Calculated properties

Compound & Space group & Method & Average bond length from Ta to its 9 closest atoms [Å] \\
\hline
NbTaBiGe$_2$Sb & Imm2 & PBEsol & 2.845 \\